DFT results

At the r²SCAN level, olivine-type Mg2SnS4 (evaluated at temperature T = 300 K) shows a phonon frequency below which 50% of the heat is carried of 46 cm^-1 and a phonon frequency below which 90% of the heat is carried of 125 cm^-1.
At the r2SCAN+U level, columbite cobalt niobate (evaluated at temperature T = 300 K) shows a phonon frequency below which 50% of the heat is carried of 68 cm^-1 and a phonon frequency below which 90% of the heat is carried of 191 cm^-1.
According to r²SCAN, rhombohedral gadolinium oxyfluoride (evaluated at temperature T = 600 K) has a phonon frequency below which 50% of the heat is carried of 69 cm^-1 and a phonon frequency below which 90% of the heat is carried of 201 cm^-1.
According to r²SCAN, monoclinic aluminum sulfide (Al2S3) (Cc) (evaluated at temperature T = 600 K) has a phonon frequency below which 50% of the heat is carried of 57 cm^-1 and a phonon frequency below which 90% of the heat is carried of 159 cm^-1.
At the r2SCAN+U level, tetragonal AlVMoO6 (P4_2nm) (evaluated at temperature T = 300 K) shows a phonon frequency below which 50% of the heat is carried of 83 cm^-1 and a phonon frequency below which 90% of the heat is carried of 269 cm^-1.
At the r²SCAN level, half-Heusler ScPtSb (F-43m) (at 300 K) shows a phonon frequency below which 50% of the heat is carried of 53 cm^-1 and a phonon frequency below which 90% of the heat is carried of 101 cm^-1.
According to r2SCAN+rVV10, tetragonal silicon ditelluride (SiTe2) (I-42d) (evaluated at temperature T = 300 K) has a phonon frequency below which 50% of the heat is carried of 35 cm^-1 and a phonon frequency below which 90% of the heat is carried of 99 cm^-1.
According to r²SCAN, Li2CuW2O8 (P-1) (at 600 K) has a phonon frequency below which 50% of the heat is carried of 57 cm^-1 and a phonon frequency below which 90% of the heat is carried of 305 cm^-1.
According to r2SCAN+rVV10, spinel Y2CdSe4 (evaluated at temperature T = 300 K) has a phonon frequency below which 50% of the heat is carried of 26 cm^-1 and a phonon frequency below which 90% of the heat is carried of 91 cm^-1.
At the r²SCAN level, Ti2GaC MAX phase (evaluated at temperature T = 300 K) shows a phonon frequency below which 50% of the heat is carried of 68 cm^-1 and a phonon frequency below which 90% of the heat is carried of 239 cm^-1.
At the r²SCAN level, hexagonal CoRu3 (P-6m2) (evaluated at temperature T = 600 K) shows a phonon frequency below which 50% of the heat is carried of 158 cm^-1 and a phonon frequency below which 90% of the heat is carried of 219 cm^-1.
At the r²SCAN level, half-Heusler ScNiBi (F-43m) (at 600 K) shows a phonon frequency below which 50% of the heat is carried of 60 cm^-1 and a phonon frequency below which 90% of the heat is carried of 98 cm^-1.